Simulation summary

According to DFT (r2SCAN), Al₃As₂Sb in No. 156 has a harmonic mean of the directional hole effective masses of 0.257 m₀. At the DFT-PBEsol level, CdZn₂SeTe₂ in No. 8 ((010) biaxial strain, ε_∥ = +2.4%, ε_⊥ = 0) shows a harmonic mean of the directional hole effective masses of 0.136 m₀, an energy relative to the unstrained structure of 11.32 meV atom⁻¹ and a direction-averaged in-plane stress σ_ip (positive for tension) of 2.580 GPa. At the DFT (LDA) level, WMoS2Se2 in Pm (-3% biaxial strain in the (001) plane) shows a harmonic mean of the directional hole effective masses of 0.974 m₀. At the optB88-vdW level, HfSnS4 in P-3m1 shows a harmonic mean of the directional hole effective masses of 0.883 m₀.